{"compound": "BaLaBi", "space_group": "I4/mmm", "system": "neutral La vacancy, 30-atom cell", "method": "vdW-DF", "mean density of states in a window of roughly ±0.4 eV centred on EF [states/eV per atom]": 0.978}